First-principles data

We ran PBE+U on CuFeZr2F11 (space group C2/m) and found that its heat of formation is -3.4 eV/atom.
We ran vdW-DF-C09 on YMnCo (space group Imma) and found that its DOS near EF (about ±0.2 eV) is 1.038 states/eV per atom, its electron spin polarization in an energy window around EF is -9.15 % and its maximum spin magnetic moment on a single atom is 2.084 μB.